DFT results

[DFT (r2SCAN)] (0 0 1)-oriented In₂IrO₆ surface (Pnnm), film thickness 13.1 Å: workfunction = 4.97 eV
[DFT (PBEsol)] AgCuTeO (P4/nmm), (100) surface, 11.3 Å film: workfunction = 4.87 eV
[AM05] BaCa6 (R-3), (10-10) surface, 9.5 Å film: workfunction = 1.33 eV
[DFT (r2SCAN)] (0 0 1)-oriented PdCrAs surface (Pnma), film thickness 7.5 Å: workfunction = 4.51 eV
[hybrid DFT (HSE06)] (0 1 0)-oriented Al₄Ni₂ScCa surface (Amm2), film thickness 4.0 Å: workfunction = 3.42 eV
[DFT (PBEsol)] ZnIr₄Fe, (110) film, around 8 Å in thickness (remark: not the ground state): workfunction = 5.27 eV
[SCAN+rVV10] (112̄0)-oriented BiSnAuPd surface (P3m1), film thickness 4.3 Å: workfunction = 4.17 eV
[hybrid DFT (HSE06)] (0 1 0)-oriented HT-PtTiGe surface, film thickness 3.9 Å: workfunction = 4.38 eV
[AM05] (1 0 0)-oriented Au₃BaGe surface (I4mm), film thickness 4.7 Å: workfunction = 3.00 eV
[hybrid DFT (HSE06)] MnRhP (Pnma), (001) surface, 14.0 Å film: workfunction = 4.38 eV
[HSE12s] (112̄0)-oriented ZnLaSi surface (P6₃/mmc), film thickness 6.3 Å: workfunction = 3.67 eV
[SG4] BiCa, (10-10) film, around 13 Å in thickness (remark: doubtful): workfunction = 2.69 eV
[vdW-DF-cx] RhBiSe (P213), (001) surface, 9.4 Å film: workfunction = 4.61 eV
[hybrid DFT (HSE06)] (0 0 1)-oriented ZnRhMg surface (I4/mmm), film thickness 20.4 Å: workfunction = 3.70 eV
[DFT (PBEsol)] (1 0 0)-oriented InAgKCl₆ surface (C2), film thickness 6.9 Å: workfunction = 6.66 eV
[DFT (r2SCAN)] (1 0 0)-oriented β-PtO₂ surface, film thickness 11.2 Å: workfunction = 6.88 eV
[DFT (PBEsol)] (112̄0)-oriented La₃N₂S surface (P3̄m1), film thickness 9.5 Å: workfunction = 2.01 eV
[HISS] CuAg₄, (001) film, approximately 11 Å in thickness, {103}-oriented in the parent tetragonal frame, gold in place of the outermost silver (remark: doubtful): workfunction = 4.75 eV
[DFT (PBEsol)] CuIn6Sb2 (P-62m), (10-10) surface, 13.6 Å film: workfunction = 4.18 eV
[vdW-DF2] (0 0 1)-oriented MoZrGe surface (Pnma), film thickness 4.1 Å: workfunction = 3.97 eV
[vdW-DF] NbMo2Se4Te2 (Cm), sheet, 2 layers: workfunction = 5.28 eV
[r2SCAN+rVV10] (1 1 1)-oriented Cu₃Si surface (Pm3̄m), film thickness 10.4 Å: workfunction = 4.93 eV
[MS-PBEl] (1 1 0)-oriented GaHfSc₂ surface (P4/mmm), film thickness 4.5 Å: workfunction = 3.51 eV
[DFT (LDA)] (101̄0)-oriented V₃Ag₂S₆Se surface (P6̄2m), film thickness 4.7 Å: workfunction = 5.27 eV